Within r2SCAN, the Ta₂Si/ZnO(10-10) metal-semiconductor junction is found to have an energy per unit interface area of -1.49 J m⁻². Within r2SCAN, the ScSn₂/InP(110) metal-semiconductor junction is found to have an energy per unit interface area of 0.28 J m⁻². the Hf₄CuSi₄/AlGaAs₂(001) metal-semiconductor junction was studied in r2SCAN, where its energy per unit interface area equals 0.65 J m⁻². the TaNi₂/GaAs(001) metal-semiconductor junction was studied in r2SCAN, where its energy per unit interface area equals 1.14 J m⁻². V3Si on O-terminated diamond(110) was studied in r2SCAN, where its energy per unit interface area equals -3.20 J m⁻². Within r2SCAN, the TaNi₂/SiGe(001) metal-semiconductor junction is found to have an energy per unit interface area of 0.57 J m⁻². the LaPt₂/InP(001) metal-semiconductor junction was studied in r2SCAN, where its energy per unit interface area equals -0.06 J m⁻². the HfNi₂Ga/6H-SiC(000-1) metal-semiconductor junction was studied in r2SCAN, where its energy per unit interface area equals 1.41 J m⁻². the Co₂Si/c-BN(110) metal-semiconductor junction was studied in r2SCAN, where its energy per unit interface area equals 3.77 J m⁻². Within r2SCAN, the Ca/ZnTe(001) metal-semiconductor junction is found to have an energy per unit interface area of -3.66 J m⁻². Within r2SCAN, the CoSi₂/Ge(001) metal-semiconductor junction is found to have an energy per unit interface area of 1.49 J m⁻². the V₅Si₃/Si(110) metal-semiconductor junction, with Ga segregated at the interface was studied in r2SCAN, where its energy per unit interface area equals 1.57 J m⁻². Within r2SCAN, the TiGe₂/ZnS(110) metal-semiconductor junction is found to have an energy per unit interface area of 0.52 J m⁻². the AuZn/AlN(10-10) metal-semiconductor junction was studied in r2SCAN, where its energy per unit interface area equals 1.61 J m⁻². Within r2SCAN, TiN on diamond(111) is found to have an energy per unit interface area of 3.59 J m⁻². the Hf₄CuSi₄/GaP(001) metal-semiconductor junction was studied in r2SCAN, where its energy per unit interface area equals 0.38 J m⁻².